Formula & Space group & System & measured & Method & Remark & Average electron effective mass [m_0] \\
\hline
C7H8O2Te & P-1 & at 1 GPa & - & r2SCAN+D3(BJ) & - & 1.94 \\
Zr2Pt2GaBi & I-42d & +2% biaxial strain in the (110) plane & - & hybrid DFT (HSE06) & - & 0.71 \\
zincblende AlN & - & +4.5% shear strain between [110] and [001] & - & DFT-LDA & doubtful & 0.37 \\
Kr & P63/mmc & at 4 GPa & Kr (solid, Fm-3m) at ambient pressure: electron mass 0.5 m_e (from Wannier series of methyl iodide impurity, impurity absorption spectra) & HSE06+D3 & - & 0.38 \\
scheelite-type CaMoO4 & I41/a & - & - & hybrid DFT (HSE06) & - & 2.36 \\
C2N4O4Se3 & C2/c & on the lattice of C2N4O4S3 & - & rVV10 & doubtful & 1.74 \\
WHfO5 & C2/m & Cm order with 86% unlike pairs & - & DFT (PBEsol) & doubtful & 0.47 \\
NbF5 & P4/n & at 6 GPa & - & EV93 & - & 2.75 \\
Zn8S6TeSe & Pm & - & - & DFT-LDA & - & 0.14 \\
MgCd5S2Te4 & P3m1 & - & - & TASK & - & 0.19 \\
C5FeSe5 & C2/c & +2% biaxial strain in the (100) plane & - & rVV10 & - & 3.80 \\
LuAgO2 & P63/mmc & +3.38% shear strain between [0001] and [1-100] & - & DFT (r2SCAN) & - & 0.52 \\